First-principles data

r2SCAN meta-GGA predicts that InFe4Ti5 (space group P4/mmm) has a site moments (In) of 0.03 μB.
r2SCAN+U predicts that CrLiCs2O4 (space group Cc) has a site moments (Cr) of 0.77 μB.